Simulation summary

- amorphous SiO2 with 4.1 OH per nm², reaction [C2H3O2]* + Hf(MeCp)2Me(OMe) → Me* + [C2H3O2]Hf(MeCp)2(OMe) (Hf(MeCp)2Me(OMe) = methoxo(methyl)bis(methylcyclopentadienyl)hafnium) at a full inhibitor layer of acetic acid (bound by AcOH + OH* → C2H3O2* + H2O; 3.4 per nm²), less one molecule per cell,, 1.45 nm² cell: HSE06-D3(BJ)//r²SCAN+rVV10 (remark: not checked against measurements; an unconfirmed saddle; one patch of a glass that a learned potential made; the slab has a lower form) E_TS relative to the separated reactants 1.11 eV, E_TS − E_IS, with the adsorbed state as initial state (IS) 2.23 eV
- bare Ru(0001), reaction Hf(NMe2)4 → Hf(NMe2)3* + NMe2* (Hf(NMe2)4 = tetrakis(dimethylamido)hafnium) at a full inhibitor layer of methanethiol (bound by MeSH → CH3S* + ½ H2; 6.3 per nm²), 1.57 nm² cell: rev-vdW-DF2//r²SCAN+rVV10 (remark: not checked against measurements; an unconfirmed saddle; the inhibitors move aside, over an unknown barrier) E_TS relative to the separated reactants 1.92 eV, E_TS − E_IS, with the adsorbed state as initial state (IS) 2.50 eV, shift of the transition-state energy by the inhibitor, inhibited less uninhibited surface, each at its best site 4.48 eV
- bare W(110), reaction AlMe3 → C3H8Al* + H* (by C-H scission; AlMe3 = trimethylaluminium) at a full inhibitor layer of bis(dimethylamino)dimethylsilane (bound by SiMe2(NMe2)2 → SiC4H12N* + C2H6N*; 1.3 per nm²), 1.48 nm² cell: rev-vdW-DF2//r²SCAN+rVV10 (remark: not checked against measurements; a higher saddle may lie on the way; from a constrained structure, not a true saddle; the top may be a constrained point on the way into the layer) E_TS relative to the separated reactants 0.20 eV, shift of the transition-state energy by the inhibitor, inhibited less uninhibited surface, each at its best site 1.61 eV
- bare TiN(100), reaction RuCp2 → Ru(C5H5)* + C5H5* (dissociative adsorption), 1.16 nm² cell: rev-vdW-DF2//r²SCAN+rVV10 (remark: r2SCAN+rVV10 missed its lab check on barriers; a barrierless path may exist; a higher saddle may lie on the way; the saddle covers only a later part of the step) E_TS relative to separated reactants 0.35 eV, reverse barrier 0.28 eV
- amorphous HfO2 with 6.7 OH per nm², reaction O-H* + Hf(NEtMe)4 → O-Hf(NEtMe)3* + HNEtMe (Hf(NEtMe)4 = tetrakis(ethylmethylamido)hafnium) at a full inhibitor layer of acetylacetone (enol) (bound by Hacac + OH* → C5H7O2* + H2O; 3.3 per nm²), 1.19 nm² cell: r²SCAN+rVV10 (remark: not checked against measurements; a surface atom is drawn up, over an unknown barrier; an unconfirmed saddle; one patch of a glass that a learned potential made) E_TS relative to the separated reactants 1.22 eV, shift of the transition-state energy by the inhibitor, inhibited less uninhibited surface, each at its best site 3.38 eV
- amorphous SiO_x (x = 1.75) in a supercell of composition Si40O70, reaction Si-O + NH3 → Si-NH2 + H-O of one molecule with one Si-O bond, at one 1.63 Å bond picked as typical, with the attacked Si bonded to 3 O and 1 Si, and the leaving O to 2 Si at an angle of 147° to the bond: r²SCAN+rVV10 (remark: barely checked against measurements; the glass is a bond-switching model; probably about 0.2 eV too low, to judge by coupled cluster on molecules; the attacked bond doesn't fully break) barrier height ΔE‡ relative to the infinitely separated molecule and glass 1.90 eV
- a-Si3N4 with 4.3 NH2/nm² and 4.3 NH/nm², reaction Mo(CO)6 → MoC6O6(NH2)* (in which the surface's Si-N bond parts, with what it took from the surface in brackets) at a full inhibitor layer of hexafluoroacetylacetone (enol) (bound by Hhfac + NH2* → C5HO2F6* + NH3; 1.7 per nm²), less one molecule per cell,, 1.16 nm² cell: HSE06-D3(BJ)//r²SCAN+rVV10 (remark: not checked against measurements; its edge-sharing tetrahedra may be unusually reactive; one patch of a glass that a learned potential made; the slab has a lower form) E_TS relative to the separated reactants 0.70 eV, E_TS − E_IS, with the adsorbed state as initial state (IS) 1.43 eV, shift of the transition-state energy by the inhibitor, inhibited less uninhibited surface, each at its best site -0.18 eV, ΔE, separated reactants → adsorbed products -0.68 eV
- non-crystalline Al2O3 with 7.2 surface OH groups per square nanometer, reaction O-[C3H9Si]* + AlMe3 → O-AlMe2* + [C3H9Si]Me (AlMe3 = trimethylaluminium) at a full inhibitor layer of (dimethylamino)trimethylsilane (bound by SiMe3(NMe2) + H* → SiC3H9* + C2H7N; 2.7 per nm²), 1.11 nm² cell: ωB97M-V//r²SCAN+rVV10 (remark: not checked against measurements; one patch of a glass that a learned potential made; the slab has a lower form) E_TS relative to the separated reactants 0.44 eV, E_TS − E_IS, with the adsorbed state as initial state (IS) 1.48 eV, ΔE, separated reactants → adsorbed products -0.63 eV, E(separated products) − E(separated reactants) 0.06 eV
- B/P co-doped amorphous silica (3 B and 2 P per 14 Si, Si28B6P4O75 supercell), reaction P-O + HF → P-F + H-O of one molecule with one P-O bond, at one 1.56 Å bond picked as typical, with the attacked P bonded to 4 O, and the leaving O to 1 P and 1 Si at an angle of 134° to the bond: r²SCAN on r²SCAN+rVV10 geometries (remark: barely checked against measurements; the glass is a bond-switching model; probably about 0.2 eV too low, to judge by coupled cluster on molecules; the highest of 2 saddles; the H passes by way of another atom; a higher saddle may lie on the way) barrier height ΔE‡ relative to the infinitely separated molecule and glass 0.98 eV, E_TS − E(lowest state of the molecule beside the bond) 1.43 eV
- bare Mo(110) surface, reaction Ru(tmm)(CO)3 → Ru(tmm)(CO)2* + CO* (Ru(tmm)(CO)3 = tricarbonyl(trimethylenemethane)ruthenium) at a full inhibitor layer of acetic acid (bound by AcOH → C2H3O* + O* + ½ H2; 3.9 per nm²), 1.54 nm² cell: optB88-vdW//r²SCAN+rVV10 (remark: not checked against measurements; from a constrained structure, not a true saddle) E_TS relative to the separated reactants 0.56 eV, E_TS − E_IS, with the adsorbed state as initial state (IS) 1.18 eV, shift of the transition-state energy by the inhibitor, inhibited less uninhibited surface, each at its best site 5.05 eV
- bilayer-stepped 4H-SiC(0001), otherwise H-saturated, reaction SiH2(g) + CH3* → CH2(SiH3)* (insertion in a surface bond) at a surface C atom at a step's edge, a neighbouring C bears H, 2.62 nm² cell: ωB97M-V//r²SCAN+rVV10 with a CCSD(T) cluster correction (remark: not checked against measurements; a structure isn't fully relaxed) E_TS relative to separated reactants 0.65 eV
- organosilicate glass (SiCOH) with two methyl groups to three Si (modelled as Si27C18O45H54), reaction Si-O + NH3 → Si-NH2 + H-O of one molecule with one Si-O bond, at one 1.61 Å bond picked as typical, with the attacked Si bonded to 4 O, and the leaving O to 2 Si at an angle of 145° to the bond: r²SCAN on r²SCAN+rVV10 geometries (remark: barely checked against measurements; the glass is a bond-switching model; probably about 0.2 eV too low, to judge by coupled cluster on molecules) barrier height ΔE‡ relative to the infinitely separated molecule and glass 1.80 eV, E_TS − E(lowest state of the molecule beside the bond) 1.99 eV